Computed values

| crystal | space group | system | method | remark | result |
|---|---|---|---|---|---|
| hydroxylated α-Al2O3(0001), with 15.3 bridging OH per nm² | - | band of the O-H stretch of hydrogen-bonded OH bonded to two Al (the lower in wavenumber of 2 such; one mode per cell) at the reacting site after the step O-H* + (O)2MoF4* → (O)3MoF3* + HF (earlier: MoF6 binds at O-H and loses F as HF, then the grafted group loses F as HF to another O-H), 1.4 nm² cell | r2SCAN+rVV10 | such values missed their lab check in r2SCAN+rVV10; the product may have lower forms | harm. freq. 3564 cm⁻¹; harmonic vibrational frequency upon H-to-D isotopic substitution 2596 cm⁻¹ |
| CuAu-I ordered In$_{0.5}$Ga$_{0.5}$As | - | complex of hydrogen in an interstitial position and beryllium incorporated on the gallium sublattice, In and Ga in alternate (001) planes (the real alloy is mostly random), charge 0, Cs symmetry, local vibrational mode: the 5th highest of 6, a bend or wag of H across its bonds to As and Be | r²SCAN | the cell may be too small | harm. freq. 416 cm⁻¹; harmonic LVM frequency ω after D-for-H substitution at the defect 306 cm⁻¹ |
| (101) surface of α-cristobalite SiO$_2$ with 4.9 Q³ silanols/nm² | - | band of the Si-O stretch of O bonded to Ga and Si (one mode per cell) at the reacting site after the step O-SiMe3* + GaMe3 → O-GaMe2* + SiMe4 (earlier: SiMe3(NMe2) binds at O-H and loses NMe2 as HNMe2), 1.6 nm² cell | rev-vdW-DF2 | such values missed their lab check in r2SCAN+rVV10; the product may have lower forms | harm. freq. 979 cm⁻¹ |
| bare Ru(0001) | - | loss peak (mostly the symmetric C-H stretch of CH2 bonded to C and three Ru) in the infrared difference spectrum (after less before, reacting groups only, field normal to the surface, 20 cm-1 line width) of the step Et* → CH2=CH2* + H* (earlier: Et is adsorbed alone), 1.0 nm² cell | r2SCAN+rVV10 | such values missed their lab check in r2SCAN+rVV10; the product may have lower forms | harm. freq. 2404 cm⁻¹ |
| (0001)-oriented β-Si$_3$N$_4$ with 6.0 NH$_2$ and 6.0 NH surface species per nm² | - | band of the antisymmetric Mo-C stretch of C bonded to Mo and O (3 modes per cell) at the reacting site after the step Mo(CO)6 → Mo(CO)5* + CO, 1.5 nm² cell | r2SCAN+rVV10 | such values missed their lab check in r2SCAN+rVV10; the product may have lower forms; less sure, as it couples to atoms that were held | ω$_{harm}$ (intensity-weighted mean) 392 cm⁻¹; harmonic vibrational frequency upon H-to-D isotopic substitution 393 cm⁻¹ |
| HfZrO4 | Pc | N on O's site next to Y on Zr's site, polar orthorhombic phase, Hf and Zr in alternate (001) planes, charge +3, at a 3-fold site of O, C1 symmetry, local vibrational mode: the highest of 2, mainly a stretch of O-N | HSE06 at r2SCAN's lattice | its lab check passed, but had no case like this | harm. freq. 1225 cm⁻¹ |
| Rh(111) with no preadsorbed species | - | band of the skeletal bend at CH bonded to two C and Ru (mixed with the skeletal bend at Ru bonded to five C and three Rh; bend of CH bonded to two C and Ru; the higher in wavenumber of 2 such; 2 modes per cell) at the reacting site after the step RuCp2 → Ru(C5H5)* + C5H5*, 1.0 nm² cell | PBEsol | such values missed their lab check in r2SCAN+rVV10; the product may have lower forms | ω$_{harm}$ (intensity-weighted mean) 796 cm⁻¹ |
| cubic Y$_2$O$_3$ | - | complex of hydrogen in an interstitial position and an oxygen vacancy, charge -1, C1 symmetry, local vibrational mode: the 3rd highest of 3 | r²SCAN | - | harm. freq. 1021 cm⁻¹; harmonic LVM frequency ω after D-for-H substitution at the defect 741 cm⁻¹ |
| bare Ir(111) | - | band of the Si-Cl stretch of Cl bonded to Ir and Si (mixed with the symmetric Ir-Si stretch of SiH bonded to Cl and two Ir; the higher in wavenumber of 2 such; one mode per cell) at the reacting site before the step SiH2Cl* → SiH2* + Cl* (earlier: SiH2Cl2 dissociates at its bond to Cl), 1.0 nm² cell | r2SCAN+rVV10 | such values missed their lab check in r2SCAN+rVV10; one H had left the Si atom beforehand, which the equation doesn't show | harm. freq. 466 cm⁻¹; harmonic vibrational frequency upon H-to-D isotopic substitution 460 cm⁻¹ |
| clean Si(001)-2×1 | - | band of the Ge-O stretch of OH bonded to Ge (one mode per cell) at the reacting site after the step H2O(g) → OH* + H* (at neighbouring atoms of two dimers in one row (bare Ge and bare Ge)), 2.4 nm² cell | r2SCAN+rVV10 | the product may have lower forms | harm. freq. 646 cm⁻¹; harmonic vibrational frequency upon H-to-D isotopic substitution 629 cm⁻¹ |
| diamond-cubic Ge | Fd$\bar{3}$m, no. 227 | complex of silicon at a substitutional site and gallium at a substitutional site, at the measured lattice, charge -1, C3v symmetry, local vibrational mode: the 2nd highest of 2, 2-fold degenerate | PBEsol | - | harmonic mode frequency ω (64-site supercell, Brillouin zone sampled at one point) 377 cm⁻¹ |
| HfSiO$_4$ | I4$_1$/amd, no. 141 | complex of lanthanum incorporated on the hafnium sublattice and boron incorporated on the silicon sublattice, charge 0, Cs symmetry, local vibrational mode: the highest of 3 | RPBE at r2SCAN's lattice | its lab check passed, but had no case like this | harm. freq. 1217 cm⁻¹ |
| bare Ta(110) | - | band of the bend of CH bonded to two C and Ru (mixed with the C-C stretch of CH bonded to two C and Ru; the 3rd highest in wavenumber of 6 such; 2 modes per cell) at the reacting site after the step RuCp2 → Ru(C5H5)* + C5H5*, 1.2 nm² cell | r2SCAN+rVV10 | such values missed their lab check in r2SCAN+rVV10; the product may have lower forms | ω$_{harm}$ (intensity-weighted mean) 1068 cm⁻¹ |
| amorphous HfO2 with 6.7 OH per nm² | - | band of the O-H stretch of hydrogen-bonded OH bonded to two Hf (one mode per cell) at the reacting site before the step O-H* + SiMe3(NMe2) → O-SiMe3* + HNMe2, 1.2 nm² cell | r2SCAN+rVV10 | such values missed their lab check in r2SCAN+rVV10; one small patch, and a learned potential made the glass | harm. freq. 3528 cm⁻¹; harmonic vibrational frequency upon H-to-D isotopic substitution 2570 cm⁻¹ |
| Mo(110) with no preadsorbed species | - | gain peak (mostly the umbrella of CH3 bonded to Al) in the infrared difference spectrum (after less before, reacting groups only, field normal to the surface, 20 cm-1 line width) of the step AlHMe2 → AlMe2* + H*, 1.1 nm² cell | r2SCAN+rVV10 | such values missed their lab check in r2SCAN+rVV10; the product may have lower forms | harm. freq. 1187 cm⁻¹ |
| hexagonal La2O3 | P-3m1 | Ge on La's site next to interstitial H, charge +2, C1 symmetry, further mode above the host's phonon bands: the 2nd highest of 4, largest on an O with 1 Ge, 3 La and 7 O as neighbours | r²SCAN | - | harm. freq. 698 cm⁻¹ |
| zinc-blende CdTe | F-43m | Na on Cd's site next to interstitial H, charge 0, C3v symmetry, local vibrational mode: the 3rd highest of 4, 2-fold degenerate | PBEsol at r2SCAN's lattice | - | harmonic mode frequency ω (64-site supercell, Brillouin zone sampled at one point) 191 cm⁻¹ |
| 2H-WSe$_2$ | P6$_3$/mmc, no. 194 | nitrogen incorporated on the selenium sublattice, 2H polytype, at the measured lattice, charge 0, C3v symmetry, local vibrational mode: the 2nd highest of 3, 2-fold degenerate | r²SCAN | - | harm. freq. 579 cm⁻¹; ω$_{harm}$ (reduced displacement set for functional comparison) 582 cm⁻¹; harmonic LVM frequency (defect nitrogen as ¹⁵N instead of ¹⁴N) 560 cm⁻¹ |
| zinc blende GaP | F$\bar{4}$3m, no. 216 | complex of silicon incorporated on the gallium sublattice and magnesium incorporated on the gallium sublattice, charge 0, Cs symmetry, local vibrational mode: the 3rd highest of 4 found about its light atoms | HSE06 at r2SCAN's lattice | - | harmonic mode frequency ω (64-site supercell, Brillouin zone sampled at one point) 461 cm⁻¹ |
| rutile GeO2 | P42/mnm | Al on Ge's site next to N on O's site, charge +4, C1 symmetry, local vibrational mode: the 2nd highest of 4 found about its light atoms, an asymmetric O-N-O stretch | PBEsol at r2SCAN's lattice | its lab check passed, but had no case like this; the defect has a further local mode, which wasn't calculated; further local modes may be missing | harm. freq. 1160 cm⁻¹ |
| 4H-SiC | - | complex of vanadium incorporated on the silicon sublattice and carbon on the silicon site, 4H polytype, charge 0, C1 symmetry, local vibrational mode: the 6th highest of 6, mostly of atoms other than the defect's C, in a phonon gap | r²SCAN | its lab check passed, but had no case like this | harm. freq. 678 cm⁻¹; harmonic frequency with ¹³C substituted for ¹²C at the defect C atom 677 cm⁻¹ |
| 2H-MoS$_2$ | - | complex of titanium incorporated on the molybdenum sublattice and oxygen incorporated on the sulfur sublattice, 2H polytype, at the measured lattice, charge 0, Cs symmetry, local vibrational mode: the 3rd highest of 4 | HSE06 | may lie within the host's longitudinal optical band | harm. freq. 490 cm⁻¹ |
| MgO | Fm-3m | N on O's site next to N on O's site, charge +4, C2v symmetry, local vibrational mode: the only one, mainly a stretch of N-N | PBEsol at r2SCAN's lattice | its lab check passed, but had no case like this | harm. freq. 2034 cm⁻¹ |
| a-InGaZnO$_4$ (6.9 OH/nm²) | - | band of the W-O stretch of O bonded to Ga and W (mixed with the Ga-O stretch of O bonded to Ga and W; one mode per cell) at the reacting site after the step O-WF5* + H2O → O-WF4(OH)* + HF (earlier: WF6 binds at O-H and loses F as HF), 1.2 nm² cell | PBEsol | such values missed their lab check in r2SCAN+rVV10; one small patch, and a learned potential made the glass; the product may have lower forms | harm. freq. 838 cm⁻¹ |